Ni2TiIn (Fm-3m)
functional: r²SCAN
modulus of rigidity: 51 GPa
Young's modulus E: 139 GPa

B2 YRh
functional: r2SCAN+rVV10
modulus of rigidity: 36 GPa
Young's modulus E: 99 GPa

orthorhombic Mg$_2$Ga$_4$Si$_5$O$_{18}$ (Cccm)
functional: r²SCAN
modulus of rigidity: 48 GPa
Young's modulus E: 127 GPa

Ga2TeS2 (I41md)
functional: r²SCAN
modulus of rigidity: 22 GPa
Young's modulus E: 54 GPa

orthorhombic CaAg$_{10}$Zn$_2$ (Fmmm)
functional: r²SCAN
modulus of rigidity: 25 GPa
Young's modulus E: 68 GPa

monoclinic Co$_5$Ni$_3$Al$_{18}$ (Cm)
functional: r²SCAN
modulus of rigidity: 98 GPa
Young's modulus E: 238 GPa

GeCl (R-3m)
functional: r2SCAN+D4
modulus of rigidity: 11 GPa
Young's modulus E: 28 GPa

tetragonal Li$_6$Si$_2$O$_7$ (P-42$_1$m)
functional: r²SCAN
modulus of rigidity: 61 GPa
Young's modulus E: 148 GPa

Mg2Ge3O8 (C2/m)
functional: r²SCAN
modulus of rigidity: 65 GPa
Young's modulus E: 171.2 GPa

Ba3Ga3N5 (C2/c)
functional: r2SCAN+rVV10
modulus of rigidity: 31 GPa
Young's modulus E: 84 GPa

ZrIrGe (Pnma)
functional: r²SCAN
modulus of rigidity: 98 GPa
Young's modulus E: 252 GPa

orthorhombic Cu$_2$SiSeS$_2$ (Imm2)
functional: r²SCAN
modulus of rigidity: 36 GPa
Young's modulus E: 94 GPa